r²SCAN+rVV10 run on Zn2GeSiP4 (space group I-4), (100)-oriented surface finished: surface energy σ = 1.20 J/m2
r²SCAN run on TiTa8 (space group I4/mmm), (100)-oriented surface finished: surface energy σ = 2.43 J/m2
r²SCAN run on La12Ni6Pb (space group Im-3), (100)-oriented surface, no spin finished: surface energy σ = 0.88 J/m2
r²SCAN run on MnCo5 (space group P-62m), (11-21)-oriented surface finished: surface energy σ = 2.05 J/m2